Calculated properties

an intermediate of the gas-phase ligand exchange Rh(CH2CHCHCH2)Cp + AlH3 → RhH(CH2CHCHCH2) + AlH2Cp, singlet, with both the old and the new bonds
functional: ωB97X-D3(BJ)
separation of the aluminum and carbon atoms between which the reaction forms a bond: 2.04 Å
Mayer bond order of the Al–C bond formed in the reaction: 1.01

amorphous In-Zn oxide (In:Zn = 1:5), O atom (bonded to 4 Zn at 1.92 to 2.12 Å) (the lower in coupling of 2 such), defect-free, quenched sample 1
functional: r2SCAN with semicore states
remark: such values missed their lab check; a learned potential made the glass
oxygen-17 quadrupolar coupling C_Q: -1.68 MHz

layer of atomic F on the Si-terminated IrSi(011) surface, axes b < a < c, 10.2 F atoms/nm²
functional: rev-vdW-DF2
remark: this method missed its lab check on pure metals; metastable, as a structure with another adatom moved lies lower
mean adsorption energy per F atom (F taken from gaseous HF minus ½ H2, negative if exothermic): -0.91 eV

amorphous InGaZnO4 of low density (4.75 g/cm³), O atom (bonded to 1 In, 1 Ga and 1 Zn; 2.88 Å from the defect) at interstitial H (charge -1; as a hydroxyl; nearest metals Zn at 2.5 Å, Zn at 2.5 Å, Zn at 3.2 Å, Ga at 3.6 Å and In at 3.6 Å)
functional: HSE06 on r2SCAN geometries
remark: such values missed their lab check; a learned potential made the glass; metals trap two of the electrons, and in HSE06 such forms are almost never as stable as charge +1
oxygen-17 quadrupolar coupling C_Q: 3.64 MHz

originally adsorbate-free NiSi(010) (space group setting Pnma, shortest cell edge b) after an uptake of 7.1 I atoms/nm², reaction 1/2 I2(g) → I(surface), 1.13 nm² cell
functional: r2SCAN+rVV10
remark: not checked against measurements; a rebuilt layer, which a real surface needn't reach; the starting surface has a lower form
avg. reaction energy, zero to current coverage: -1.58 eV
mean ΔE_rxn from 3.5 nm⁻² up to this coverage: -1.43 eV

gaseous Se(SiMe3), name: (trimethylsilyl)selenium
functional: ωB97M-V//ωB97X-D3(BJ)
proportion of Se 4p character in the extra electron's orbital in the optimised anion structure: 90 %
r.m.s. radius of the attached electron's orbital in the geometry-optimised anion: 1.7 Å

hydrogenated amorphous carbon (a-C:H) with 36% H (modelled as C96H54), one NH3 molecule, at one cell's bottleneck, centred 1.77 Å from the nearest atom of the undisturbed glass, closest contact H to H 1.65 Å
functional: r2SCAN+rVV10
remark: the glass is a bond-switching model; for the intact gas, which may also react with the glass
length of the activated jump: 4.3 Å
maximum net displacement of a glass atom in the jump over the barrier: 0.4 Å
single-jump E_a from the less stable side (coarser settings): 1.08 eV
saddle-point energy of that single hop relative to its lower-energy endpoint (lower-precision settings): 1.10 eV

Ni, Zn(Ni)
functional: RPBE
remark: this method missed its lab check
relaxation volume: 2.2 Å³
biaxial strain coefficient of the formation energy, (111) plane, tensile strain positive: -35 meV/%
strain derivative of the defect formation energy under uniaxial tension along [100]: -7 meV/%

clean W(110) surface, surface W atom (bonded to 10 W, and to C and O of the adsorbate; 0.1 Å above the adsorbate-free surface's top heavy atom) beside intact adsorbed acetone, coverage 0.88 per nm²
functional: r2SCAN+rVV10
W-W bond length (min): 2.71 Å
largest bond length d(W–W): 3.21 Å
W–C bond length to the adsorbate: 2.17 Å
W–O bond length to the adsorbate: 2.34 Å

1,3-CHD/Rh(211), chd: 1,3-cyclohexadiene
functional: rev-vdW-DF2
d_min(C–Rh), adsorbate C to surface Rh: 2.15 Å
r_max(C–C), adsorbate-internal bonds: 1.54 Å

gaseous SiMe3(StBu), name: (tert-butanethiolato)trimethylsilane
functional: r2SCAN-D4//ωB97X-D3(BJ)
remark: not checked against measurements
IP_vert: 8.16 eV
AIE: 7.91 eV
adiabatic electron affinity (anion is a weakly bound complex of fragments): 0.31 eV
vertical detachment energy of the anion (weakly bound fragments): 2.65 eV

the gas-phase reaction MoOF4 + SiCl(OSiH3)3 → MoOClF3 + SiF(OSiH3)3, second reactant: a molecular model of a chloride; surface modeled: silica
functional: ωB97M-V//ωB97X-D3(BJ)
ratio of the Eckart tunneling-corrected to the uncorrected rate constant for the highest TS at 100 °C: 1
ratio of the Eckart tunneling-corrected to the uncorrected rate constant for the highest TS at 200 °C: 1
ratio of the Eckart tunneling-corrected to the uncorrected rate constant for the highest TS at 300 °C: 1
ratio of the Eckart tunneling-corrected to the uncorrected rate constant for the highest TS at 400 °C: 1

imidazole adsorbed on α-cristobalite SiO2(101) with 4.9 single silanols per nm², coverage 0.61 per nm², intact
functional: r2SCAN+rVV10
remark: this method missed its lab check
ΔE_ads (negative means binding): -1.08 eV

4H-Ag (space group P63/mmc)
functional: r2SCAN + SOC + Boltzmann transport
phonon-limited electrical resistivity along a at 295 K: 1.96 μΩ cm
electron-phonon resistivity at 295 K along [001]: 1.89 μΩ cm
phonon-limited electrical resistivity at 295 K, averaged over directions: 1.94 μΩ cm

tetragonal polymorph of HfO2 (P42/nmc) with 12.5% of its cation sites taken by La and 6.25% by W, stress-free, one quasi-random Hf26La4W2O64 cell
functional: r2SCAN+rVV10
remark: not checked against measurements; the tetragonal cell is distorted, and is tetragonal only on average
B_H: 188 GPa
polycrystalline shear modulus in the Hill approximation: 39 GPa

gas-phase dissociative ionization e⁻ + SnHEt2 → SnEt2 + H⁺ + 2 e⁻
functional: CCSD(T)//ωB97X-D3(BJ)
remark: not checked against measurements
thermochemical threshold E_th(0 K): 15.57 eV

polar Pca2₁ phase of HfO2 with 6.25 cat.% Ca and compensating vacancies on 3.12% of O sites, (111) film at -2% biaxial strain, one quasi-random Hf30Ca2O62 cell
functional: r2SCAN+rVV10
mean BEC of Ca: 2.56 e
mean BEC of Hf: 5.14 e
mean BEC of O: -2.57 e

the gas-phase dissociation POCl → PO + Cl
functional: CCSD(T)//ωB97X-D3(BJ)
remark: not checked against measurements
BDE at 0 K: 3.69 eV

the gas-phase dissociation ZrCl2(OH)2⁻ → ZrCl(OH)2⁻ + Cl
functional: ωB97M-V//ωB97X-D3(BJ)
remark: not checked against measurements
reaction energy for dissociation at 0 K: 4.97 eV

aluminum interstitial in amorphous Si4O5N2, charge 0, mean over cells' lowest sites
functional: r²SCAN
remark: a learned potential made the glass; charge or spin leaves the guest in some cells
Bader charge of Al: 2.05 e
spin moment of the whole cell (N↑ − N↓): 1 μB

β-Ga2O3 (space group C2/m), As on O's site, charge +2, spin 1/2, on the O site with 3 Ga at a mean 1.91 Å, about C1 symmetry, nucleus: Ga with 5 O at 1.91 to 2.07 Å and 1 As at 2.48 Å, 2.48 Å from the atom with the most spin
functional: DD-PBE0 on HSE06 geometries
remark: this charge is never the stable one
⁶⁹Ga quadrupole coupling constant: -10.9 MHz
site spin magnetisation (Voronoi-cell integration): 0.065 electrons

bare (101)-oriented anatase TiO2 substrate, ordered monolayer of the carboxylic acid C13H10O2 (R-COOH → RCOO* + H*, R = biphenyl-4-yl, H* on a surface anion), 2.58 molecules per nm², 1 per cell
functional: optB88-vdW on rev-vdW-DF2 geometries
remark: this kind of calculation missed its lab check; such changes were mostly too negative
change in work function after coating, taken as the vacuum-level step with band bending neglected: -1.35 eV

CH4 on the clean bixbyite Y2O3(111) surface, coverage 0.52 per nm², intact
functional: r2SCAN+rVV10
d_min(C_ads-Y_surf): 3.21 Å
largest-magnitude change in C-H bond length on adsorption (signed): 0.006 Å

wurtzite ZnO alloyed with Be at 8.33% of the cation sites, (0001) film at +1% biaxial strain, one quasi-random Zn44Be4O48 cell
functional: r2SCAN+rVV10
calculated density: 5.628 g/cm3
effective polar-mode frequency perpendicular to the c-axis: 414 cm-1
effective polar phonon frequency along the c axis: 388 cm-1

splitting of chemisorbed SiF2I2 into adsorbed SiFI2 and a fluorine adatom on Si-terminated NiSi2(111)
functional: RPBE//rev-vdW-DF2
remark: only an estimate, as no saddle converged
E_a,app (from the gas-phase reactant): 1.01 eV

α-AlF3(01-12) with one added AlF3 unit, ligand transfer F* + Si(CH3)4 → CH3* + SiF(CH3)3, which hands CH3 to the added Al atom (originally bonded to 5 F), 1.92 nm² cell
functional: HSE06-D3(BJ)//r2SCAN+rVV10
remark: r2SCAN+rVV10 missed its lab check on barriers; a higher saddle may lie on the way; the barrier may be largely the molecule's release from another site; the product has a lower form
max_(i<j) (E_j − E_i) along the reaction path, including desorption: 1.55 eV

Mo(210) (bcc, clean flat surface), primitive surface cell
functional: r²SCAN
change in the topmost interlayer distance, relative to its unrelaxed value: -20.9 %

non-crystalline Si3N4 functionalized with NH2 at 4.3 groups/nm² and NH at 4.3 groups/nm², surface Si atom (bonded to 3 N, and to O of the adsorbate; 2.2 Å below the adsorbate-free surface's top heavy atom) beside reacted butanal (inserted into a surface Si-N bond), coverage 0.86 per nm²
functional: HSE06 ΔSCF on r2SCAN+rVV10 geometries
remark: its lab check passed, but had no case like this; one small patch, and a learned potential made the glass; the surface is metastable, as it has a lower form; other products may be lower
Si 2p3/2 core ionization energy (relative to the vacuum level of the surface with no adsorbate, calibrated using one experimental peak): 105.25 eV
Si 2p3/2 binding energy shift relative to the substrate peak: -0.02 eV

EI fragmentation GaF(OH) + e⁻ → [OH]⁺ + GaF + 2e⁻ (gas phase)
functional: PBE0-D3(BJ)//ωB97X-D3(BJ)
remark: not checked against measurements
thermochemical threshold E_th(0 K): 14.84 eV

tetragonal (P42/nmc) phase of Hf0.5Zr0.5O2 doped with Zn on 3.12% of cation sites, with 1.56% of the O sites vacant for charge compensation, clamped to the polar phase's (001) plane at +2% biaxial strain, in its own lowest orientation, one quasi-random Zr16Hf15ZnO63 cell
functional: GGA-PBEsol
remark: not checked against measurements; the tetragonal cell is distorted, and is tetragonal only on average
average high-frequency dielectric constant ε_∞: 5.18

free-standing ZrO2 slab (parent phase: polar orthorhombic Pca21, orientation: (010), cation layers: 4), polar axis c, bare
functional: HSE06 on r2SCAN+rVV10 geometries
remark: not checked against measurements
surface energy γ (mean of both faces): 1.73 J m-2
total energy relative to the bulk m-phase (P21/c): 784.4 meV per cation
polymorph energy of the bulk from which the slab was cut, measured from the monoclinic (P21/c) bulk: 62.7 meV per cation
absolute vacuum-level difference between the two surfaces: 0.00 eV

gas-phase dissociative ionization e⁻ + CoCp(C2H4)2 → CoCp(C2H4)⁺ + C2H4 + 2 e⁻
functional: PBE0-D3(BJ)//ωB97X-D3(BJ)
remark: not checked against measurements; the double hybrid and the other functionals disagree
thermochemical threshold E_th(0 K): 7.21 eV